With RPBE on r2SCAN+rVV10 geometries, we obtain for a shorted FeCAP made of (001)-oriented Pca21 Hf0.5Zr0.5O2 and Mo(110) electrodes (8 cation planes thick, ordered alloy, bcc Mo strained to fit the film, abrupt single-domain model, polarization counted from cubic fluorite, with 1/2 O removed for each outermost cation at its top interface, polarized away from the top interface) (remark: not checked against measurements) a Δ(E_CBM − EF) at the top interface relative to the stoichiometric termination of -0.13 eV.

Calculations on a shorted FeCAP made of (001)-oriented Pca21 Hf0.5Zr0.5O2 and W(110) electrodes (8 cation planes thick, ordered alloy, bcc W strained to fit the film, abrupt single-domain model, polarization counted from cubic fluorite, with Nb in place of all the outermost cations and 1/2 O added for each outermost cation at its top interface, polarized away from the top interface) with TASK on r2SCAN+rVV10 geometries (remark: not checked against measurements) yield a Δ(E_CBM − EF) at the top interface relative to the stoichiometric termination of 0.11 eV.

Calculations on a shorted FeCAP made of (111)-oriented Pca21 Hf0.5Zr0.5O2 and Ru(0001) electrodes (hcp ruthenium strained onto a cation-ordered film of 6 cation planes, sharp-interface monodomain model, P relative to the cubic CaF₂-type structure, 1/2 fluorine atom inserted per terminal cation at the upper interface, polarized from bottom to top) with r2SCAN+rVV10 (remark: not checked against measurements) yield a Δ(E_CBM − EF) at the top interface relative to the stoichiometric termination of 0.12 eV.

With PBEsol on r2SCAN+rVV10 geometries, we obtain for a wurtzite Al0.67Sc0.33N(0001) film sandwiched between two Al(111) electrodes under short-circuit boundary conditions (8 cation planes thick, ordered alloy with zigzag chains of the rarer cation, fcc Al strained to fit the film, abrupt single-domain model, with 1 N added for each outermost cation at its top interface, polarized away from the top interface) (remark: not checked against measurements; an electrode reconstructed; an electrode reconstructed in the reference capacitor) a Δ(E_CBM − EF) at the top interface relative to the stoichiometric termination of 0.46 eV.

With PBEsol on r2SCAN+rVV10 geometries, we obtain for a ferroelectric o-phase (Pca21) Hf0.5Zr0.5O2 (001) layer between two grounded Ti-terminated TiN (111) contacts (single-domain ordered alloy with 8 cation layers, abrupt contacts to rock-salt TiN strained to the film's lattice, zero of polarization at cubic fluorite, polarized toward the top contact, where 1/2 N is added per outermost cation) (remark: not checked against measurements; a band edge is near the Fermi level in r2SCAN+rVV10, so carriers may spill into the film; the reference film became distorted at an interface) a Δ(E_CBM − EF) at the top interface relative to the stoichiometric termination of -0.15 eV.

With PBEsol on r2SCAN+rVV10 geometries, we obtain for a hexagonal wurtzite Al0.67Sc0.33N(0001) slab between the Ti-terminated (111) surfaces of two TiN electrodes shorted together (8 cation planes thick, ordered alloy with zigzag chains of the rarer cation, rock-salt TiN strained to fit the film, abrupt single-domain model, with 1 N added for each outermost cation at its top interface, polarized away from the top interface) (remark: not checked against measurements; the electrode is strained by up to 5.6%; an electrode reconstructed) a Δ(E_CBM − EF) at the top interface relative to the stoichiometric termination of 1.23 eV.

With TASK on r2SCAN+rVV10 geometries, we obtain for a shorted capacitor of wurtzite Al0.67Sc0.33N (0001) between Pt(111) electrodes (8 cation planes thick, ordered alloy with zigzag chains of the rarer cation, fcc Pt strained to fit the film, abrupt single-domain model, with 1/3 N added for each outermost cation at its top interface, polarized away from the top interface) (remark: not checked against measurements) a Δ(E_CBM − EF) at the top interface relative to the stoichiometric termination of 0.43 eV.

With LDA on r2SCAN+rVV10 geometries, we obtain for ferroelectric t-PbTiO3(001) (P4mm) between (001)-oriented platinum plates with no voltage across them (17 cation planes thick, ending in TiO2, fcc Pt strained to fit the film, abrupt single-domain model, with Hf in place of all the outermost cations at its top interface, polarized toward the top interface) (remark: not checked against measurements) a Δ(E_CBM − EF) at the top interface relative to the stoichiometric termination of 1.26 eV.

Calculations on a shorted PbTiO3 FeCAP (P4mm phase, (001) orientation) with SrO-terminated SrRuO3(001) on both sides (17 cation planes thick, ending in TiO2, cubic perovskite SrRuO3 strained to fit the film, abrupt single-domain model, with Zr in place of all the outermost cations at its top interface, polarized toward the top interface) with TASK on r2SCAN+rVV10 geometries (remark: not checked against measurements; sensitive to spin; a band edge is near the Fermi level in r2SCAN+rVV10, so carriers may spill into the film; sensitive to spin in the reference capacitor; carriers spilled into the film in r2SCAN+rVV10, so barriers and fields reflect a pinned band edge, not the interface in the reference capacitor) yield a Δ(E_CBM − EF) at the top interface relative to the stoichiometric termination of 0.31 eV.

Calculations on a shorted BaTiO3 FeCAP (P4mm phase, (001) orientation) with SrO-terminated SrRuO3(001) on both sides (17 cation planes thick, ending in TiO2, cubic perovskite SrRuO3 strained to fit the film, abrupt single-domain model, with Zr in place of all the outermost cations at its top interface, polarized away from the top interface) with TASK on r2SCAN+rVV10 geometries (remark: not checked against measurements; a band edge is near the Fermi level in r2SCAN+rVV10, so carriers may spill into the film) yield a Δ(E_CBM − EF) at the top interface relative to the stoichiometric termination of -0.22 eV.